First-principles data

Within GFN1-xTB (tight binding), molybdenum triselenide (MoSe₃) (space group Im3̄) is found to have a calculated band gap of 0.00 eV.
Within DFT (PBEsol), Ba₃CdN₂O (space group P4/mmm) is found to have a calculated band gap of 0.26 eV.